Simulation summary

## polar Pca2₁ HfO₂ containing Gd on 12.5% of cation sites together with compensating O-site vacancies on 3.12% of O sites, (001) film at -2% biaxial strain, one quasi-random Hf28Gd4O62 cell, uniform polarization reversal through the tetragonal structure
GGA-PBEsol results
remark: not checked against measurements
switching barrier E_b: 41.6 meV per formula unit
energy of the switched state relative to the initial state, with the dopant sites unchanged: 39.1 meV per formula unit
P_s = ΔP/2 along the c axis: 40.8 μC/cm²

## wurtzite ZnO(0001) thin film sandwiched between RuAl(110) electrodes under short-circuit conditions, 8 cation planes thick, CsCl-type RuAl strained to fit the film, abrupt single-domain model, planes counted from the interface that the polarization points away from
r2SCAN+rVV10 results
remark: not checked against measurements; the electrode is strained by up to 6.2%; an electrode reconstructed
PDOS of cation plane 7 at the Fermi level: 0.011 per eV per cation
PDOS of cation plane 8 at the Fermi level: 0.052 per eV per cation

## gaseous Cr(C2H4)(CO)4, name: tetracarbonyl(ethylene)chromium
ωB97X-D3(BJ) results
zero point energy (ZPE): 2.419 eV

## Mg-Hf co-doped h-BN-like AlN (16.7% Mg, 16.7% Hf of cation sites), constrained to be planar, clamped to the wurtzite phase's (0001) plane at 0% biaxial strain, one quasi-random Al32Mg8Hf8N48 cell
HSE06 on r2SCAN+rVV10 geometries results
remark: not checked against measurements
ΔE_v (E_v minus that of the wurtzite film, anion-referenced): 0.85 eV
CBM relative to the wurtzite film's CBM (anion-aligned): -0.69 eV

## gaseous MoClBr2, name: dibromochloromolybdenum
binary-encounter-Bethe (BEB) theory on G0W0 levels//ωB97X-D3(BJ) results
remark: not checked against measurements
peak value of the total electron ionisation cross-section Q_ion: 17.0 Å²
electron kinetic energy at the ionisation cross-section peak (E_peak): 64 eV

## interstitial C defect in the near-interface region of a SiO₂/4H-SiC(11̄00) stack, 5.1 Å into the amorphous SiO2 from interface 2, bonded to 1 O + 1 Si at charge +2, bonded to 1 O + 2 Si at charge -2
HSE results
remark: one site in one model; a metastable level; includes a wider rearrangement of the stack; the defect moves or rebonds away from this site; not converged with the cell's size; this method missed its lab check; includes rebonding
E_opt(+2 → +1) above E_V of 4H-SiC: 3.00 eV
E_relax after vertical transition (+2 → +1): 1.84 eV
mass-weighted displacement ΔQ between charge states +2 and +1: 12.4 amu^½ Å

## elementary step CH₃OH* → CH₂OH* + H* on the Al/Cu-terminated η2-CuAl(001) surface, with cell axes ordered b < c < a
optB88-vdW//rev-vdW-DF2 results
remark: not checked against measurements
surface reaction energy ΔE, each adsorbate in its own cell: -0.17 eV

## atomic Al adsorbed on Al-terminated D023-ZrAl3(110)
optB88-vdW//rev-vdW-DF2 results
remark: the same calculation in rev-vdW-DF2 missed its lab check
E_form relative to bulk Al: 0.00 eV

## Ir (Fm-3m), cleavage through a sheet of Fe on Ir sites in the (111) plane, 3.91 Fe per nm² or 1 per 4 primitive cells of the plane, neutral cell, cut between atomic planes 2.22 Å apart, with Fe on the relaxed surface after cleaving
r²SCAN results
work function Φ (of the face with Fe): 5.37 eV

## initially bare ZrN(100), after replacing 4.8 N per nm² by O, removal of one surface atom as NO(g), 0.84 nm² cell
r2SCAN+rVV10 results
remark: not checked against measurements; an upper bound
minimum removal energy over the sites sampled, any ligands coming from the surface: 10.94 eV

## aqueous oxidation of the Si-H bond of Si(OH)3-H by peracetic acid with HF, 3 further explicit waters, etchant at 1 mol/L, its parts already together, multistep oxidation
PBE0-D3(BJ)/SMD//B3LYP-D4 results
remark: this method missed its lab check
activation free energy at 25 °C (largest rise from the reactants or any earlier minimum): 80.2 kJ/mol
common logarithm of the transition-state theory (TST) rate per bond per second with 1 molar pre-associated etchant at 25 °C: -1.3

## F migration (outward) at ScSi(010) (Sc termination), axes c < a < b, the most weakly bound atom of an adsorbed layer of 5.2 F atoms/nm² (3 per cell), with the others left on the surface, from its most stable site 2.15 to 4.3 Å deep to that up to 2.15 Å deep
BEEF-vdW on rescaled rev-vdW-DF2 geometries results
remark: not checked against measurements; not the effective barrier, as the route passes a lower minimum that would trap the atom
energy of the saddle point relative to the starting site, without zero-point energy: 1.70 eV